La-Ir-Pd-Al compound La2Ir3PdAl4 (space group P-4m2, No. 115) by OFR2 → average DOS within approximately ±0.4 eV of the Fermi level 0.642 states/eV per atom
ordered CdS0.6Se0.4 (space group Immm, No. 71), chlorine incorporated on the sulfur sublattice (site 1 of 2), 1 in 9 by hybrid DFT (HSE06) → substitution energy E_sub -0.45 eV
YPdAl (space group Pnma), (001) surface, 15.3 Å film by DFT (r2SCAN) → average DOS within approximately ±0.2 eV of the Fermi level 0.577 states/eV per atom
MgCd2Zn3Te6 (space group Pm) by hybrid DFT (HSE06) → lattice constant a 7.762 Å, unit-cell edge length b 4.473 Å, c-axis length 11.01 Å
ZrTi2SnSe8 (zirconium titanium tin selenide) (space group P2/m, No. 10), 2D sheet, 2 layers by r²SCAN+D3(BJ) → energy of cleavage 0.38 J/m²
molybdenum diphosphide (space group Cmc2_1, No. 36) by SOGGA → average DOS within approximately ±0.4 eV of the Fermi level 0.174 states/eV per atom
NiSiSe (space group Pca2_1, No. 29), (100) face, 8.5 Å film by r²SCAN+rVV10 → CBM depth below vacuum 4.74 eV
InAl5P5Sb (space group Cm, No. 8), neutral phosphorus vacancy (site 3 of 5), 36-atom cell by DFT (r2SCAN) → total magnetic moment per cell 0.996 μB, maximum spin magnetic moment on a single atom 0.110 μB
Mg-Ir-Cu compound Mg4IrCu2, (0001)-oriented film, about 14 Å thick (on the ordered crystal's own axes), with In for the outermost Mg by vdW-DF-cx → work function 4.48 eV
Ni5Ga2Sb (nickel gallium antimonide) (space group I4/mmm, No. 139), (100) face, 5.6 Å film by DFT (r2SCAN) → theoretical E_gap 0.00 eV
Hf5ScAu8 (space group Amm2) by DFT (r2SCAN) → theoretical density 15.74 g/cm3, average nearest-neighbour interatomic distance 2.866 Å, lattice constant a 4.985 Å, unit-cell edge length b 4.985 Å, c-axis length 21.34 Å, average nearest-neighbor distance around Sc (CN = 5) 2.873 Å
chalcopyrite magnesium silicon arsenide, niobium incorporated on the magnesium sublattice, 1 in 16 by DFT (r2SCAN) (remark: doubtful) → total magnetic moment per cell 3 μB, maximum spin magnetic moment on a single atom 1.665 μB